tetragonal cadmium diarsenide (CdAs2) (space group I4122), Mn incorporated on the Cd sublattice (Mn_{Cd}), 1 in 16 by r2SCAN -> total spin moment ms of the cell 5 μ_B, largest local spin magnetic moment μ_spin 4.479 μ_B
normal spinel magnesium aluminate, Cu incorporated on the Mg sublattice (Cu_{Mg}), 25% Cu by DD-r²SCANH -> total spin moment ms of the cell 1 μ_B, largest local spin magnetic moment μ_spin 0.877 μ_B
hexagonal TaAgS2 (space group P63/mmc), neutral missing Ta atom (V_{Ta}), 32-atom cell by HSE06 (remark: doubtful) -> total spin moment ms of the cell 1 μ_B
RbPbSbCl6 (space group P312), neutral H interstitial, 27-atom cell by r2SCAN -> total spin moment ms of the cell 1 μ_B, largest local spin magnetic moment μ_spin 0.314 μ_B
cubic CrRh3 (space group Pm-3m) by PBEsol -> total spin moment ms of the cell 4.573 μ_B, largest local spin magnetic moment μ_spin 1.679 μ_B
rhombohedral ordered Hg0.4Zn0.6S0.6Se0.4 (space group R3m), neutral native Zn interstitial (Zn_{i}), 40-atom cell by PBEsol (remark: doubtful) -> total spin moment ms of the cell 0.163 μ_B, largest local spin magnetic moment μ_spin 0.034 μ_B
triclinic BiSbSTe2 (space group P1), neutral missing Sb atom (V_{Sb}) (6-fold site), 30-atom cell by LDA (remark: doubtful) -> total spin moment ms of the cell 0.469 μ_B, largest local spin magnetic moment μ_spin 0.191 μ_B
SrGa2B2O7 (space group Cmcm), neutral Ga vacancy, 48-atom cell by DD-r²SCANH -> total spin moment ms of the cell 3 μ_B, largest local spin magnetic moment μ_spin 0.770 μ_B
trigonal ZrSn2O6 (space group P-31m), Sc incorporated on the Zr sublattice (Sc_{Zr}), 1 in 6 by r2SCAN -> total spin moment ms of the cell 1 μ_B, largest local spin magnetic moment μ_spin 0.072 μ_B
Zn4S3Te (space group Amm2), Sb substituting for Te, 1 in 4 by PBEsol (remark: doubtful) -> total spin moment ms of the cell 0.259 μ_B, largest local spin magnetic moment μ_spin 0.050 μ_B
melilite-type Sr2MnGe2O7, N incorporated on the O sublattice (N_{O}) (site 2 of 3), 1 in 28 by HSE06 -> total spin moment ms of the cell 19 μ_B, largest local spin magnetic moment μ_spin 4.241 μ_B
rhombohedral Ca2BiSbO6 (space group R3), Sn incorporated on the Bi sublattice (Sn_{Bi}), 1 in 4 by r2SCAN -> total spin moment ms of the cell 1 μ_B, largest local spin magnetic moment μ_spin 0.192 μ_B